DFT results

Sc2CuGa8 in P4/mmm | r2SCAN | stiffness coefficient c11 145 GPa | stiffness coefficient c12 41.1 GPa | stiffness coefficient c13 63.4 GPa | stiffness coefficient c33 143 GPa | stiffness coefficient c44 33.3 GPa | stiffness coefficient c66 32.3 GPa